First-principles data

| Crystal | System | Theory | Remark | Isotropic ⁷³Ge hyperfine coupling a [MHz] | Axial ⁷³Ge hyperfine coupling b (A∥ = a + 2b) [MHz] |
|---|---|---|---|---|---|
| Ge | S_Ge–Si_Ge, at the measured lattice, charge +1, spin 1/2, about Cs symmetry, nucleus: Ge with 4 Ge at 2.42 to 2.44 Å, 2.42 Å from the atom with the most spin | DFT-HSE06 | the isotropic part lacks core polarization | -0.01 | -1.43 |